Calculated properties

We ran harmonic transition-state theory on RPBE//rev-vdW-DF2 on the reaction Ni(EtCp)* + H* → Ni* + EtCpH* on Si-terminated NiSi2(111) (EtCpH: 1-ethylcyclopentadiene) (remark: the path may rise further; only an estimate, as no saddle converged) and found that its log10 of the forward rate constant in s⁻¹ (200 °C, per site at unit coverages) is 0.2, its log10 of the forward rate constant in s⁻¹ (300 °C, per site at unit coverages) is 2.5, its log10 of the forward rate constant in s⁻¹ (400 °C, per site at unit coverages) is 4.1 and its log10 of the backward rate constant in s⁻¹ (300 °C, per site at unit coverages) is 5.0. We ran r2SCAN on Mn_Al at the Σ3 (111)[1-10] STGB in CsCl-type NiAl (substitutional at the most open Al site, one solute per 0.57 nm²) (remark: not checked against measurements) and found that its segregation energy from a substitutional site in bulk NiAl (negative if bound) is -0.13 eV. When the first transition state in the aqueous cleavage of the Si-C bond of Si(OH)F2-CH2SiH3 (a cluster model of SiC or SiCO) by OH⁻ (3 further explicit waters, etchant at 1 mol/L, associative path; at this point: Si-O forms and 2 H transfers) is calculated with B3LYP-D4/C-PCM, the Si-C distance (bond to the leaving group) is 1.853 Å, the magnitude of the imaginary frequency is 193 cm-1, the Si-O distance (forming bond) is 2.189 Å and the angle between the forming bond and the bond to the leaving group is 86 degrees. When the reaction Cl(surface) + 1/2 F2(g) → F(surface) + 1/2 Cl2(g) on mixed Cl/F-terminated Si(100)-(2×1), made from the one-Cl-per-dimer-atom surface by replacing 5.1 Cl per nm² with F (cell area 1.18 nm²) is calculated with r2SCAN+rVV10 (remark: this method missed its lab check on metals), the mean reaction energy (from zero up to this coverage) is -2.02 eV. We ran HSE06-D3(BJ)//r2SCAN+rVV10 with a CCSD(T) cluster correction on the etch step (*O)3SiF + MeOH(g) → (*O)2SiF(OCH3) + *OH (MeOH breaking the Si-O back bond) on low-cristobalite SiO2(101) carrying 4.9 single silanol (≡Si–OH) sites per nm² (in-plane cell area of 1.63 nm²) (remark: r2SCAN+rVV10 missed its lab check on barriers; a higher saddle may lie on the way) and found that its activation barrier (from the adsorbed state) is 1.75 eV, its transition-state energy (relative to the separated reactants) is 1.04 eV and its reverse barrier is 0.52 eV. We ran harmonic transition-state theory on rev-vdW-DF2 on Mo(C6H6)2(a) → Mo(C6H6)(a) + C6H6(a) on hydrogen-precovered molybdenum (110) at 11.4 H nm⁻² (A = 1.75 nm²) (remark: this method missed its lab check on clean surfaces' barriers; any barrier to entering the layer is left out; DFT didn't follow the whole path; may be too fast, as any rise to the separated fragments isn't counted) and found that its log10 of the reaction probability per collision from the gas (300 °C, if the layer doesn't block it) is 0.0. When N in an interstitial site at the Al3Sc(111)–Ru(0001) coincidence boundary (A = 0.87 nm² per solute, coincidence lattice of 3:13 surface meshes, azimuthal rotation 16.1°, Ru strained by 2.7% and 2.7%) is calculated with r2SCAN (remark: not checked against measurements; an idealized interface, with no sites tried inside the Ru; the conductor would break within itself first), the free-surface segregation energy from an interstitial site in bulk Al3Sc (negative if bound) (solute on the Ru fracture surface) is -0.81 eV. We ran optB88-vdW//r2SCAN+rVV10 on the reaction PH3 → PH2* + H* on a-HfO2 (6.7 OH/nm²) (supercell area of 1.19 nm²) (remark: not checked against measurements; one patch of a glass that a learned potential made; other bonds change too) and found that its reaction energy (from the separated reactants to the adsorbed products) is 1.20 eV. When HfCl4 adsorbed on a full inhibitor layer of N,N-dimethylaniline (bound by PhNMe2 → C8H10N* + ½ H2; 2.0 per nm²) on clean W(110) (supercell area of 1.48 nm²) is calculated with r2SCAN+rVV10 (remark: not checked against measurements), the molecular adsorption energy (negative if bound) is -1.16 eV. When 5-atom Sn nucleus on a Ti(0001) substrate (without surface reaction) is calculated with PBEsol (remark: the same calculation in r2SCAN+rVV10 missed its lab check; the program warned about an electronic state; the slab's magnetism may be an artefact), the energy of the heaped or upright form less the flat-lying form is 0.76 eV. When vanadium (V, which isn't a vacancy) on Ga's site in InGaZnO4 (P2/m) (Ga and Zn ordered in rows, charge +1, spin 1/2, about Cs symmetry, nucleus: O with 1 V at 1.92 Å and 3 In at 2.21 to 2.29 Å, 1.92 Å from the atom with the most spin) is calculated with DD-PBE0 on HSE06 geometries, the isotropic ¹⁷O hyperfine coupling a is 2.52 MHz, the axial ¹⁷O hyperfine coupling b (A∥ = a + 2b) is -4.44 MHz, the quadrupole coupling eQVzz/h of ¹⁷O is -1.14 MHz and the net spin on the atom (in its Voronoi cell) is 0.019 electrons. We ran r2SCAN on an O atom (bonded to 1 Ga and 3 Zn; 2.81 Å from the defect) at an O vacancy (charge +2; the missing O was bonded to 1 In, 1 Ga and 2 Zn; nearest metals Zn at 1.8 Å, In at 2.1 Å, Zn at 2.5 Å, Ga at 2.7 Å and Zn at 3.1 Å) in a-InGaZnO (In:Ga:Zn = 2:1:3) (remark: not checked against measurements; a learned potential made the glass; includes a lasting rearrangement of the glass; without the cell's charged background, about 0.2 eV higher per unit of positive charge; with the core hole its sign may differ) and found that its initial-state O 1s binding-energy shift (relative to its element's mean in the defect-free film) is -0.28 eV and its initial-state O 1s binding-energy shift (relative to the same atom without the defect) is -0.45 eV. We ran r2SCAN ΔSCF on r2SCAN+rVV10 geometries on a surface Ni atom (bonded to 4 Si, and to C of the adsorbate; level with the adsorbate-free surface's top heavy atom) beside reacted EtCOOH (split into C3H5O (on Ni and Si) and OH (on Si)) on bare (010) surface of NiSi (space group Pnma, b < a and b < c) (at a coverage of 0.89/nm²) (remark: its lab check passed, but had no case like this; the thin slab distorts; the surface is metastable, as it has a lower form; other products may be lower) and found that its core-level Ni 2p3/2 binding-energy shift (relative to the substrate's own line) is -0.75 eV, its initial-state part of the Ni 2p3/2 shift (relative to the substrate's own line) is -0.75 eV and its final-state (screening) part of the Ni 2p3/2 shift (relative to the substrate's own line) is 0.00 eV. When Si on Al's site in Mo3Al (Pm-3n) is calculated with PBEsol + defect scattering theory (remark: not checked against measurements), the residual resistivity in the dilute limit is 1.02 μΩ cm per at.%. We ran ωB97M-V//r2SCAN+rVV10 on FC6H4NH2 adsorbed on a-Al2O3 (7.2 OH/nm²) (supercell area of 1.11 nm²) (remark: not checked against measurements; one patch of a glass that a learned potential made; the slab has a lower form) and found that its molecular adsorption energy (negative if bound) is -1.54 eV. We ran transition-state theory on rev-vdW-DF2//r2SCAN+rVV10 on the reaction [C2H3O2]* + Ru(EtCp)(dmpd) → dmpd* + [C2H3O2]Ru(EtCp) (Ru(EtCp)(dmpd) = (2,4-dimethylpentadienyl)(ethylcyclopentadienyl)ruthenium) at a full inhibitor layer of acetic acid (bound by AcOH + NH2* → C2H3O2* + NH3; 4.3 per nm²), less one molecule per cell, on a-Si3N4 with an areal density of 4.3 per nm² for NH2 and 4.3 per nm² for NH (A = 1.16 nm², P = 10 Pa) (remark: not checked against measurements; from a constrained structure, not a true saddle; its edge-sharing tetrahedra may be unusually reactive; one patch of a glass that a learned potential made; the final products' energy is unknown; the slab has a lower form; with estimated vibrations) and found that its log10 of the net rate per site in s⁻¹, ignoring competing reactions (150 °C) is -49.8, its log10 of the net rate per site in s⁻¹, ignoring competing reactions (250 °C) is -40.5 and its log10 of the net rate per site in s⁻¹, ignoring competing reactions (350 °C) is -34.1. When the reaction Ga(CH3)* + F* + CH4(g) → Ga(CH3)2* + HF(g) at a top Ga atom (originally bonded to 6 F) on six-coordinated surface site of GaF3(01-12) (cell area 2.01 nm²) is calculated with rev-vdW-DF2//r2SCAN+rVV10 (remark: not checked against measurements; a state may be metastable), the reaction energy of the ligand's uptake is 1.61 eV. When H interstitial near Si3N4 on both polar faces of Al0.25Ga0.75N (1.2 Å into the Al0.25Ga0.75N from interface 1, the metal face, (0001), of Al0.25Ga0.75N against Si3N4, bonded to 1 N at charge +1, bonded to 2 Al + 1 Ga at charge -1, Fermi level at the VBM of Al0.25Ga0.75N, against H2 molecules) is calculated with HISS (remark: one site in one model; the H stays a proton, with its electrons on the stack's own atoms; not checked against measurements), the formation energy (charge 0) is 2.68 eV. When Ta(CH3)2 adsorbate on Al3Ta(110), Al-terminated is calculated with RPBE//rev-vdW-DF2 (remark: the same calculation in rev-vdW-DF2 missed its lab check), the formation energy (against Ta(s), CH4(g) and H2(g)) is 2.28 eV. We ran HSE06 on r2SCAN geometries on an O atom (bonded to 2 In and 2 Zn; 3.11 Å from the defect) at an O vacancy (charge +2; the missing O was bonded to 1 In and 3 Zn; nearest metals Zn at 1.9 Å, In at 2.1 Å, Zn at 2.2 Å, Zn at 3.1 Å and Zn at 3.2 Å) in amorphous In-Zn oxide (In:Zn = 1:1) (remark: such values missed their lab check; a learned potential made the glass) and found that its quadrupole coupling C_Q of ¹⁷O is -3.20 MHz. We ran r2SCAN+rVV10 on a shorted capacitor of tetragonal (P4mm) PbTiO3 (001) between Pt(001) electrodes (21 cation planes thick, ending in TiO2, fcc Pt strained to fit the film, abrupt single-domain model) (remark: this method missed its lab check; includes any change in the interface's bonding) and found that its change in the electron barrier on polarization switching (pointing away from the electrode minus toward it) is 0.46 eV, its change in the electron barrier on polarization switching (pointing away from the electrode minus toward it, scaled to a thick film) is 0.49 eV and its effective screening length is 0.023 Å. When random substitution of nitrogen by hydrogen in Hf1 N1 (Fm-3m) (12.0 defects per 100 lattice sites, i.e. 24% of the N sublattice) is calculated with PBEsol, the typical distance from H to the nearest H is 3.18 Å, the typical distance from H to the nearest N is 3.13 Å, the typical distance from H to the nearest Hf is 2.21 Å, the typical distance from N to the nearest N is 3.13 Å, the typical distance from N to the nearest Hf is 2.21 Å and the typical distance from Hf to the nearest Hf is 3.12 Å. When O-site F in amorphous In-Ga mixed oxide ([In]:[Ga] = 1:5) (at an O site with original bond lengths of 1.91, 2.06 and 2.07 Å (Ga–O) and 2.33 Å (In–O)) is calculated with r2SCAN (remark: a learned potential made the glass; not checked against measurements; one site in one model), the reaction energy of filling the O vacancy (negative if favourable) (from ½F2, charge 0 when empty and +1 when filled, Fermi level at the conduction band minimum) is -4.83 eV and the reaction energy of filling the O vacancy (negative if favourable) (from ½F2, charge +2 when empty and +1 when filled, Fermi level at the conduction band minimum) is -4.69 eV. We ran optB88-vdW//rev-vdW-DF2 on (CH3)3CN adsorbed on Si-terminated tetragonal MoSi2(112) (remark: the same calculation in rev-vdW-DF2 missed its lab check) and found that its formation energy (against CH4(g), NH3(g) and H2(g)) is 1.59 eV. We ran HSE06 on (Mg, Si)-codoped w-GaN with Mg on 12.5% and Si on 12.5% of cation sites (zero pressure, one Ga36Mg6Si6N48 SQS) (remark: not checked against measurements) and found that its lattice constant a is 3.174 Å and its lattice constant c is 5.144 Å. When scission of SiHCl2* into SiCl2* and H* on the (011) face of IrSi terminated by Si (axes b < a < c) is calculated with rev-vdW-DF2 (remark: a lower path, on which other bonds change too, may exist), the Si-H distance in the transition state (breaking bond) is 3.04 Å, the magnitude of the transition state's imaginary frequency (rigid slab) is 714 cm-1, the net Bader charge on the adsorbate in the transition state is 0.11 e and the zero-point correction to the forward barrier is -0.03 eV. We ran r2SCAN with half a core hole on the mean spectrum of 8 random O atoms in amorphous In-Ga-Zn oxide (In:Ga:Zn = 4:1:1) (defect-free, quenched sample 2, 1 eV broadening, energy scale calibrated to ZnO's measured peak) (remark: not checked against measurements; a learned potential made the glass) and found that its peak cross-section of the O K-edge absorption (1st of 2 peaks) is 0.91 Mb and its peak cross-section of the O K-edge absorption (2nd of 2 peaks) is 0.97 Mb. We ran LAK on r2SCAN geometries on aluminum-doped germanium (Fd-3m) with a substitutional dopant concentration of 2.0×10²⁰ cm⁻³ (0.463 at.%) (periodic dopants in charge state q = 0, undoped lattice parameters from r2SCAN, w/o SOC, CB edge taken as E_c(L)) (remark: not checked against measurements) and found that its Fermi level below the valence band edge is 0.148 eV and its Fermi level below the conduction band edge is 0.895 eV. We ran ωB97X-D3(BJ) on gaseous Ge(OAc)2⁺ (doublet, cation of: bis(acetato)germanium) and found that its shortest Ge-O distance (center to ligand) is 1.883 Å, its longest Ge-O distance (center to ligand) is 1.985 Å, its smallest O-Ge-O angle is 68 degrees and its largest O-Ge-O angle is 156 degrees. When an isolated pair of neutral Ni and Tl atoms (lowest electronic state found, relative to the separate atoms) is calculated with scalar-relativistic MP2 (remark: not checked against measurements; lacks spin-orbit coupling, which matters here; far from CCSD(T), as second order isn't enough), the interaction energy (1.6 Å apart) is 9.131 eV, the interaction energy (1.8 Å apart) is 1.098 eV and the interaction energy (2 Å apart) is -1.986 eV. We ran r2SCAN on Y,Gd-codoped polar orthorhombic (Pca2_1) ZrO2 with Y on 6.25% and Gd on 6.25% of the cation sites and compensating vacancies on 3.12% of the O sites (fully relaxed, one Zr28Y2Gd2O62 special quasirandom structure (SQS), single-domain, x_1 along the long axis and x_3 along P, with P referenced to fluorite) (remark: not checked against measurements; a more distorted form of the stress-free polar phase is lower) and found that its piezoelectric constant e33 is -0.83 C/m², its piezoelectric constant e31 is -0.52 C/m², its piezoelectric constant e32 is -1.15 C/m², its piezoelectric constant e15 is -0.02 C/m² and its piezoelectric constant e24 is 0.79 C/m². We ran RPBE ΔSCF on r2SCAN+rVV10 geometries on a C atom (bonded to 2 H, C and Al; one of 2 alike) of intact adsorbed AlEt3 on clean Cu(111) (at a coverage of 1.14/nm²) (remark: not checked against measurements) and found that its core-level C 1s binding-energy shift (relative to C bonded to 2 H, C and Al in gaseous AlEt3, after adding the adsorbate-free surface's work function) is -1.62 eV.